Calculated properties

Formula & Symmetry & Case & Functional & Result \\
\hline
elpasolite K₂NaCrF₆ & - & - & r²SCAN+U & shear modulus G 31 GPa; Young's modulus E 78 GPa \\
CuAu-ordered GaAlAs2 & P-4m2 & (001) surface & r2SCAN & γ_surf 0.9 J m-2 \\
Be2SiC2 & P42/nmc & - & r2SCAN & density 2.83 g/cc; formation energy with respect to competing phases 185 meV atom⁻¹; cohesion energy 5.60 eV atom⁻¹ \\
Ba₂Sr₂SnTe₅ & C2 & - & HSE06 & volume 39 Å³/atom \\
YTcSi2 & Cmcm & (150) surface & r2SCAN & γ_surf 1.5 J m-2 \\
SrCaW2O8 & P-1 & - & HSE06 & calculated minimum direct band gap 6.61 eV; density 4.92 g/cc; formation energy with respect to competing phases 40 meV atom⁻¹ \\
Zn₂(NH₂)F₃ & Amm2 & - & r2SCAN & net magnetic moment μ 0.0 Bohr magnetons per atom \\
Mg₂Ti₂Ru (001) & I4/mmm & - & r2SCAN & vacuum work function 3.0 eV \\
IrPt₃Si₂ (111) & I4̄2d & - & r2SCAN & γ_surf 2.0 J m-2 \\
Mo₅ReSi₂ & P4mm & - & PBEsol & net magnetic moment μ 0.0 Bohr magnetons per atom \\
BiCuO₂ & P2₁/m & - & HSE06 & E_f -0.9 eV atom⁻¹ \\
BaCuSi (100) & P2₁3 & - & PBEsol & vacuum work function 3.0 eV \\
Ba₅Ta₂O₁₀ & C2 & - & r2SCAN & bulk modulus 89 GPa \\
NiPt & P2/m & (001) surface, slab: large & r2SCAN & ΔE_H₂O* (r2SCAN) -0.72 eV; ΔE_NH₃* (r2SCAN) -1.11 eV; r²SCAN relative adsorption energy ΔΔE_ads(H₂O − NH₃) 0.39 eV \\
Ag₂Al₆AsP₃S₄ & Pm & - & r2SCAN & bulk modulus 76 GPa \\
YInSe2 & R-3m & - & the study of doping limits (r²SCAN+rVV10, against HSE06's band edges) & p-type doping limit relative to the valence band maximum -0.46 eV; n-type doping limit (E_CBM − EF) 1.07 eV \\